Q: What does r²SCAN give for TiCu6Al6 [Immm]?
A: The log moment slope with log volume is 1.88 and the hydrostatic bulk modulus is 135 GPa.

Q: What does r²SCAN give for La4IrGa12 [Im-3m]?
A: The states at Fermi level with spin-orbit coupling is 0.37 per eV per atom.

Task: estimate the r2SCAN+rVV10 result for Rb<sub>3</sub>TaPo<sub>2</sub>S<sub>2</sub> [Fmm2, No. 42].
Answer: mean Bader charge (Rb) 0.80 e, mean Bader charge (Ta) 1.74 e, mean Bader charge (Po) -0.99 e and mean Bader charge (S) -1.08 e

Task: estimate the r²SCAN result for BaIn<sub>4</sub> [I4/mmm, No. 139].
Answer: field gradient Vzz (Ba) 2.77 ×10²¹ V/m², field gradient's asymmetry (Ba) 0.00, quadrupole coupling size (Ba) 15.8 MHz and highest NQR line (Ba) 7.91 MHz

Q: What does r²SCAN give for BaCu<sub>2</sub>Zn<sub>9</sub> [I4<sub>1</sub>/amd, No. 141]?
A: The states at the Fermi level is 0.30 per eV per atom.

Q: What does r²SCAN give for Sr<sub>2</sub>RhZn<sub>3</sub>Ge<sub>4</sub> [P-4m2, No. 115]?
A: The mean Bader basin volume (Sr) is 18.6 Å³, the mean Bader basin volume (Rh) is 21.8 Å³, the mean Bader basin volume (Zn) is 16.6 Å³ and the mean Bader basin volume (Ge) is 22.5 Å³.

Q: What does r²SCAN give for Na<sub>2</sub>AuSn<sub>3</sub> [P6<sub>3</sub>/mmc, No. 194]?
A: The colour CIELAB (L*) is 81, the colour CIELAB (a*) is -1, the colour CIELAB (b*) is -1 and the colour CIELAB (C*) is 2.

Task: estimate the r2SCAN+U result for CoMnIO<sub>6</sub> [P-31c, No. 163].
Answer: mean Bader charge (Co) 1.54 e, mean Bader charge (Mn) 1.65 e, mean Bader charge (I) 3.58 e and mean Bader charge (O) -1.13 e